Within HSEsol+SOC, the (010) surface of LiLa2SbO6 [P21/c] (5.7 Å film) is found to have an ionization energy of 6.31 eV.

The (111) surface plane of vacancy-ordered double perovskite Rb₂HfCl₆ (5.8 Å film) was studied in HSE06, where its ionization energy equals 7.90 eV.

Within HSE06, the (110) surface of BeZnS2 [Pmn21] (9.7 Å film) is found to have an ionization energy of 6.19 eV.

Within r²SCAN, the (110) surface plane of O4 Ta1 Y1 [Pmn2₁, No. 31] (9.7 Å film) (remark: doubtful: the cells may differ in a second way, such as a distortion that only some of them made, so their differences needn't come from the stated change) is found to have an ionization energy of 5.94 eV.

Within HSEsol, a two-dimensional crystal of Bi2 Sb4 Se1 Te8 [Cm, No. 8] (2 layers) (remark: doubtful) is found to have an ionization energy of 5.08 eV.

Within PBEsol, the (112̄0) surface plane of ordered Ga₀.₈Al₀.₂P₀.₂Sb₀.₈ [R3m, No. 160] (4.2 Å film) is found to have an ionization energy of 5.03 eV.

Within HISS, a two-dimensional crystal of Hf1 Pt1 Se6 Sn1 [R3, No. 146] (3 layers) is found to have an ionization energy of 6.54 eV.

Within HISS, the (010) surface plane of ordered Sc₀.₅Ga₀.₂₅Al₀.₂₅N [C2/m, No. 12] (4.6 Å film) is found to have an ionization energy of 4.42 eV.

Within r²SCAN, the (110) surface of Li2BrI [I-42d] (4.3 Å film) is found to have an ionization energy of 7.23 eV.

The (112̄0) surface plane of Bi1 Cs1 S1 Te1 [R3m, No. 160] (6.5 Å film) was studied in PBEsol, where its ionization energy equals 4.70 eV.

Within GAM, a two-dimensional crystal of ordered Sb₂SSe₀.₅Te₁.₅ [Cm, No. 8] (1 layer) (remark: doubtful) is found to have an ionization energy of 5.88 eV.

Within r²SCAN+D3(BJ), a two-dimensional crystal of Cd1 P1 S1 Se2 [C2/m, No. 12] (1 layer) is found to have an ionization energy of 6.03 eV.

Within optB88-vdW, the (100) surface of LiBa2AlS4 [P21/m] (13.7 Å film) is found to have an ionization energy of 5.34 eV.

The (100) surface plane of Ga1 In2 P1 Sb2 [I4̄m2, No. 119] (6.6 Å film) was studied in r²SCAN+SOC, where its ionization energy equals 4.76 eV.

Within r²SCAN, the (110) surface plane of K1 O1 [Cmce, No. 64] (9.6 Å film) is found to have an ionization energy of 2.45 eV.

Within PBEsol, the (100) surface plane of Al2 Ba1 Te4 [P4/nbm, No. 125] (16.9 Å film) is found to have an ionization energy of 5.42 eV.

A substitutional selenium impurity at the iodine site in a sheet of H1 I1 Sr1 (1 in 8) was studied in HISS (remark: doubtful), where its ionization energy equals 7.47 eV.

Within r²SCAN, the (010) surface of Ag2HgGeS3Se [Cm] (7.9 Å film) is found to have an ionization energy of 6.34 eV.

The (100) surface plane of Cd2 Mg1 S2 Se1 [Imm2, No. 44] (6.2 Å film) was studied in mTASK, where its ionization energy equals 6.07 eV.

The (101̄1) surface plane of N2 W1 [P6₄22, No. 181] (15.8 Å film) was studied in rev-vdW-DF2, where its ionization energy equals 5.48 eV.

Within HSE06+D3, a sheet of TeSe2 [C2/m] (3 layers) is found to have an ionization energy of 5.35 eV.

The (010) surface plane of ordered Hg₀.₅Zn₀.₅S [Cm, No. 8] (3.9 Å film) was studied in PBEsol, where its ionization energy equals 5.77 eV.

A two-dimensional crystal of Hf1 S9 Se1 Sn4 [Cm, No. 8] (2 layers) was studied in HSEsol, where its ionization energy equals 6.84 eV.

Within HSE06, the (112̄0) surface plane of Br6 Na3 Sm1 [R3̄, No. 148] (3.7 Å film) (remark: doubtful: this k-mesh is coarse for a metal) is found to have an ionization energy of 7.44 eV.